Calculated properties

According to B2GP-PLYP-D3(BJ)//ωB97X-D3(BJ), the gas-phase DEA pathway from BCl(OH2) to Cl plus a B(OH2)⁻ ion consisting of weakly bound subunits (remark: not checked against measurements) has a thermodynamic threshold energy at 0 K of -0.69 eV. According to r2SCAN-D4//ωB97X-D3(BJ), the gas-phase dissociative ionization e⁻ + SiEtF → SiF⁺ + C2H5 + 2 e⁻ (remark: not checked against measurements) has a thermodynamic threshold energy at 0 K of 10.33 eV.